DFT results

crystal, space group, system, theory, result
La2Pd4P3, "I-4m2, no. 119", -, DFT (PBEsol), theoretical energy gap 0.00 eV
W2Pt4Ni3(100) surface, "C2/m, no. 12", 8.1 Å thick film, BLYP, vacuum work function 4.03 eV
rock-salt ScS, Fm-3m, "B substituting for S, 1 in 16", PET-MAD-S 1.6 (machine-learned potential), ΔE_sub 2.50 eV
Au3In3BiSb2, P3m1, "Ga substituting for Au (next to 4 In and 4 Sb), 1 in 12", r2SCAN meta-GGA, "a-axis lattice constant 4.598 Å; c-axis lattice parameter 12.80 Å; doped-site bond distance d_avg, averaged over the 8 nearest neighbours 2.996 Å; per-atom volume change ΔV/V0 1.750 %"